DFT results

- Fe₅W₃ in R32, No. 155: HSE06 (remark: without LO-TO splitting) highest Γ-point phonon frequency 307 cm⁻¹
- Fr₂Cs₃RbH₆ in Cm, No. 8: HSE06 E_f -0.15 eV/atom
- Nb₂CoIr in P4/mmm, No. 123: HSE12s calculated band gap 0.00 eV
- CsNbS₃ in Amm2, No. 38: GGA-PBEsol effective mass of electrons 0.83 m_e